DFT results

Compound & Case & Functional & Remark & Result \\
\hline
InGaZnO₄ in the amorphous phase & Zn atom (bonded to 5 O; 2.81 Å from the defect) at an O vacancy holding one H (charge -1; as H on metal; the missing O was bonded to 3 In and 1 Zn; nearest metals Zn at 1.7 Å, In at 2.0 Å, In at 2.3 Å, In at 2.3 Å and Zn at 3.0 Å) & DFT-r2SCAN & not checked against measurements; a learned potential made the glass; it may ionize in a larger cell; metals trap two of the electrons, and in HSE06 such forms are almost never as stable as charge +1; without the cell's charged background, about 0.2 eV higher per unit of positive charge; with the core hole its sign may differ & initial-state chemical shift of the Zn 1s binding energy from its mean in the defect-free film 0.01 eV; initial-state zinc 1s core-electron binding energy minus that of the same atom without the defect -0.01 eV \\
the reaction Ru(CH3)Cp(CO)2* + O* → Ru(CH2)Cp(CO)2* + OH* on Ru(0001) & - & rev-vdW-DF2 & this method puts whole depositions too far uphill & ΔE of reaction with adsorbates at infinite separation 0.01 eV \\
gaseous Hf(MeCp)2⁻ & quartet, anion of: bis(methylcyclopentadienyl)hafnium & ωB97X-D3(BJ) & more diffuse functions might bind the anion more & zero-point vibrational energy 6.034 eV \\
Rh(111)-supported W5 cluster & lowest-lying isomer found, unreacted with the support & r2SCAN+rVV10 & this method missed its lab check; rests on an intact structure that is metastable against reacting with the surface; the slab's magnetism may be an artefact & energy gain per atom on clustering of isolated adatoms (positive if clustering is favorable) 0.43 eV; adatom detachment energy (one atom, final state an isolated adatom) 0.73 eV; energy per atom relative to the bulk metal 1.55 eV; per-atom atomization energy of the supported cluster, to free atoms and the bare surface 6.80 eV; fragmentation energy into adsorbed clusters of 3 and 2 atoms 1.49 eV \\
non-crystalline In–Ga–Zn oxide with [In]:[Ga]:[Zn] = 1:2:1 & O atom (bonded to 3 Ga and 1 Zn; 2.92 Å from the defect) at an O vacancy (charge 0; the missing O was bonded to 2 Ga and 1 Zn; nearest metals Ga at 1.5 Å, Ga at 1.6 Å, Zn at 2.1 Å, Zn at 3.4 Å and Ga at 3.5 Å) & LAK on r2SCAN geometries & such values missed their lab check; a learned potential made the glass & ¹⁷O quadrupolar coupling constant C_Q 3.86 MHz \\
unfunctionalized TiN(100) & ordered monolayer of the amine C12H27N (R-NH2 → RNH2*, R = dodecyl), grafting density 3.74 molecules/nm², 1 per simulation cell & rev-vdW-DF2 & this kind of calculation missed its lab check; such changes were mostly too negative & overlayer-induced change in work function ΔW -1.59 eV \\
the reactant complex of the gas-phase reaction HfCpCl3 + SiH3NHSiH3 → Hf(N(SiH3)2)CpCl2 + HCl & singlet; second reactant: a molecular model of an imide bridge; surface modeled: silicon nitride & ωB97X-D3(BJ) & - & distance between the Hf and Cl atoms whose bond is broken in the reaction 2.44 angstrom; Hf-Cl MBO (bond broken on reaction) 0.93; distance between the H and N atoms whose bond is broken in the reaction 1.02 angstrom; H-N MBO (bond broken on reaction) 0.88; Hf–N distance (bond formed in the reaction) 2.38 angstrom; Hf-N Mayer bond order (bond formed by the reaction) 0.39 \\
[RuBr(H₂O)₅]2+ cation in aqueous media & octahedral coordination, spin doublet & B3LYP-D4/C-PCM with no outer waters & - & d(O–H) of the most positively charged hydrogen 0.975 angstrom; zero-point vibrational energy 340.3 kJ/mol; CN(Ru) 6 \\